Compound; Space group; System; Method; Volume per atom [A^3/atom]
Pt3HgO6; Cmmm; -; MACE-MPA-0 (machine-learned potential); 12.4
tetragonal VCoB₂; #119; at 5 GPa; r²SCAN; 8.2